Computed values

bare NiAl(110), ordered monolayer of the carboxylic acid C13H23F3O2 (R-COOH → RCOO* + ½ H2, R = 12,12,12-trifluorododecyl), 2.89 molecules per nm², 1 per cell
functional: rev-vdW-DF2
remark: this kind of calculation missed its lab check; such changes were mostly too negative
work function shift ΔΦ on coating: -1.08 eV

H-terminated Si0.5Ge0.5(100)-(2×1) with one H per dimer atom, etch step H2O2(g) → H2O (near the surface, with no covalent bond to it) + O (on the site's neighbour Si and a further Ge), with the surface's Si-Ge parted (the first reaction of H2O2 near the Si-Si back bond of (*Ge)(*GeH)(*Si)SiH), near the site: one Si that starts bonded to Si at 2.36, Si at 2.36, Si at 2.39 and Ge at 2.41 Å, 1.22 nm² cell
functional: HSE06-D3(BJ)//r²SCAN+rVV10
remark: not checked against measurements; one random arrangement of the alloy
adsorption energy of the pre-reaction complex (negative if exothermic): -0.27 eV
energy of the product state with respect to the non-interacting reactants: -4.06 eV

WF3I3 + HI → WF2I4 + HF (gas-phase protonolysis)
functional: ωB97X-D3(BJ)
change in entropy from reactants to products at 298 K and 1 bar: -10.4 J/(mol K)
zero-point energy difference (products minus reactants): 6.3 kJ/mol

ScAl7N8 in Cm, Ca on Sc's site, an ordered alloy
functional: DD-RSH-CAM
nearest-neighbour Ca–N distance, charge state +2: 2.20 angstrom
magnitude of the Ca displacement from its lattice site for defect charge +2: 0.11 angstrom
nearest-neighbour Ca–N distance, charge state +1: 2.15 angstrom
magnitude of the Ca displacement from its lattice site for defect charge +1: 0.12 angstrom
nearest-neighbour Ca–N distance, charge state 0: 2.16 angstrom
magnitude of the Ca displacement from its lattice site for defect charge 0: 0.11 angstrom

reaction MoCp2* → Mo(Cp)* + (Cp)* on Si-terminated Mo5Si3(110)
functional: RPBE//rev-vdW-DF2
remark: this method puts whole depositions too far uphill
ΔE_rxn (species adsorbed separately): -0.59 eV

aqueous cleavage of the Si-B bond of SiH2(OH)-BH3⁻ (a cluster model of boron-doped silicon) by HF with H3O⁺, adduct-free direct pathway, 1 M etchant as a preformed complex, 3 added explicit waters
functional: ωB97M-V/C-PCM//B3LYP-D4
remark: this method missed its lab check
effective activation Gibbs energy at 25 °C (maximum rise above the lowest preceding minimum, reactants included): 61.4 kJ/mol
log₁₀(k_TST/s⁻¹) per bond (25 °C, [preassociated etchant] = 1 M): 2.0

initially bare Cu(111), after adding 9.1 Cl per nm², one impact of a neutral 35 eV Ar atom, incident along the normal, aimed at a point 0.1 Å from the middle of the widest gap between the top atoms, on a line that passes 0.09 Å from Cu 0.5 Å below the top and 1.39 Å from Cu 2.5 Å below the top, slab at 0 K, at the moment of the greatest force on the projectile
functional: r²SCAN
remark: not checked against measurements; one trajectory, not a mean
potential energy referenced to the undisturbed surface and a distant projectile: 22.89 eV

V_O near the nitrided SiO2/polar-face 4H-SiC interface, 0.6 Å into the amorphous SiO2 from interface 2, the C face, (000-1), of 4H-SiC against nitrided SiO2, total charge +1, reaction: among the atoms of Si-H-C, a step that breaks C-H and forms C-Si and O-H
functional: HSE06
remark: one path at one site in one model; the products have a lower arrangement; not checked against measurements
energy change of the reaction (products minus reactants): -0.62 eV

amorphous Al2O3 surface at a coverage of 7.2 F atoms per nm², Al atom (bonded to O and 2 C, and to F of the surface) of intact adsorbed AlMe2(OiPr), 0.90 nm⁻² coverage
functional: HSE06 ΔSCF on r²SCAN+rVV10 geometries
remark: its lab check passed, but had no case like this; one small patch, and a learned potential made the glass; the surface is metastable, as it has a lower form; a bond of the surface opens
XPS chemical shift of Al 2p3/2 from the substrate component: -1.35 eV

NiSi2 in #225, lithium impurity atoms dissolved, rich limits from the elemental reference phases or the onset of spontaneous vacancy formation, neglecting secondary compound phases
functional: PBEsol on r²SCAN geometries
remark: not checked against measurements
equilibrium activation energy for diffusion by the interstitial mechanism, relative to its most stable site (Ni-rich limit): 4.24 eV
equilibrium activation energy for diffusion by the interstitial mechanism, relative to its most stable site (Si-rich limit): 3.56 eV

clean Ge(001)-2×1, reaction PH2C(CH3)3(g) → PHC(CH3)3* + H* (dissociative adsorption) at neighbouring atoms of two dimers in one row (bare Ge and bare Ge), 2.56 nm² cell
functional: HSE06-D3(BJ)//r²SCAN+rVV10
remark: r2SCAN+rVV10 missed its lab check on barriers
activation barrier from the adsorbed state: 0.95 eV
E_TS relative to separated reactants: -0.73 eV
barrier for the reverse reaction: 0.80 eV

amorphous In-Ga oxide (In:Ga = 1:1), O atom (neighbours In at 2.06 Å (which has 5 O), In at 2.06 Å (5 O), In at 2.11 Å (6 O); 2.77 Å from the defect) at an O vacancy (charge 0; the missing O was bonded to 3 In and 1 Ga; nearest metals Ga at 1.5 Å, In at 2.0 Å, In at 2.4 Å, In at 2.5 Å and Ga at 3.5 Å), 1 eV broadening, energy scale calibrated to ZnO's measured peak
functional: LAK with a full core hole on r²SCAN geometries
remark: not checked against measurements; a learned potential made the glass
σ_peak (O K-edge absorption, 1st of 2 peaks): 1.13 Mb
σ_peak (O K-edge, 2nd of 2 peaks): 0.54 Mb